{"compound": "gaseous PBr2", "system": "name: phosphorus dibromide", "method": "binary-encounter-Bethe (BEB) theory on Hartree-Fock orbitals with an ωB97M-V threshold", "remark": "not checked against measurements", "total electron-impact ionization cross section at 10 eV [Å²]": 0.194, "total electron-impact ionization cross section at 12 eV [Å²]": 0.677, "total electron-impact ionization cross section at 15 eV [Å²]": 2.41, "total electron-impact ionization cross section at 20 eV [Å²]": 5.35, "total electron-impact ionization cross section at 30 eV [Å²]": 8.81, "total electron-impact ionization cross section at 50 eV [Å²]": 11.1}